Computed values

r2SCAN+rVV10 run on Ba(110) coating on B-type pentoxide-type Nb2O5(111) (remark: this method failed its lab check) finished: work of interfacial separation per unit area = 2.19 J/m2, work of adhesion (capped at twice the metal surface energy) = 0.80 J/m2, Young–Dupré contact angle = 0 deg
r2SCAN+rVV10 run on TiW(100) (Fd-3m) [bcc (100)] grown on PdGa(100) (P213) finished: interface separation energy = 3.35 J/m2, shortest interatomic distance across the interface = 2.55 Å, contact potential difference (CPD) = -0.53 eV
r2SCAN+rVV10 run on PbBr2(100) (Pnma) grown on CdSe(110) (F-43m) finished: interface separation energy = 0.39 J/m2, shortest interatomic distance across the interface = 2.74 Å, dipole potential step across the interface = 0.28 eV
r2SCAN+rVV10 run on ZrRu(110) (Pm-3m) grown on LaAlO3(110) (Pm-3m) (remark: this method failed a lab check: work of separation) finished: interface separation energy = 1.94 J/m2
r2SCAN+rVV10 run on Mo2N(001) (I41/amd) grown on BAs(100) (F-43m) (remark: this method failed a lab check: work of separation) finished: interface separation energy = 2.67 J/m2
r2SCAN+rVV10 run on LaSe(100) (Fm-3m) grown on LaSb(100) (Fm-3m) finished: interface separation energy = 0.80 J/m2, shortest interatomic distance across the interface = 3.23 Å, contact potential difference (CPD) = -1.42 eV
r2SCAN+rVV10 run on YP(100) (Fm-3m) grown on HfSiO4(110) (I41/amd) (remark: this method failed a lab check: work of separation) finished: interface separation energy = 0.61 J/m2
r2SCAN+rVV10 run on P-6m2 InSe(0001) on Fm-3m RbBr(100) finished: interface separation energy = 0.20 J/m2, shortest interatomic distance across the interface = 3.72 Å, dipole potential step across the interface = 0.23 eV